Simulation summary

* Au$_{2}$Zn$_{3}$ intermetallic [Fdd2, no. 43]: r²SCAN wavelength (dip in reflectance) 610 nm, reflectance (dip in reflectance) 72 %
* LaPd2GaGe [P4/nmm]: r²SCAN wavelength (dip in reflectance) 400 nm, reflectance (dip in reflectance) 33 %
* Bi$_{4}$SeS$_{2}$ [R$\bar{3}$m, no. 166]: r²SCAN+rVV10 wavelength (dip in reflectance) 610 nm, reflectance (dip in reflectance) 42 %
* B20 iron monogermanide [P2$_{1}$3, no. 198]: r²SCAN wavelength (dip in reflectance) 400 nm, reflectance (dip in reflectance) 46 %
* calcium nickel copper antimonide Ca$_{2}$Ni$_{3}$CuSb$_{4}$ [P$\bar{4}$m2, no. 115]: r²SCAN wavelength (dip in reflectance) 550 nm, reflectance (dip in reflectance) 29 %
* La6Sn2ON [Fm-3m]: r²SCAN+rVV10 wavelength (dip in reflectance) 440 nm, reflectance (dip in reflectance) 40 %
* Sc$_{8}$RuAg$_{2}$ intermetallic [C2/m, no. 12]: r²SCAN wavelength (dip in reflectance) 400 nm, reflectance (dip in reflectance) 44 %
* calcium cobalt palladium nitride Ca$_{2}$CoPdN [P4/mmm, no. 123]: r²SCAN wavelength (dip in reflectance) 530 nm, reflectance (dip in reflectance) 44 %